{"compound": "InAg7O4", "space_group": "C2/m", "method": "GGA-PBEsol", "crystal density [g/cm3]": 7.317, "mean nearest-neighbour (NN) spacing [Å]": 2.080, "lattice parameter a [Å]": 7.278, "unit-cell parameter b [Å]": 6.254, "c-axis lattice parameter [Å]": 9.594, "interaxial angle β in the conventional cell [degrees]": 103.9}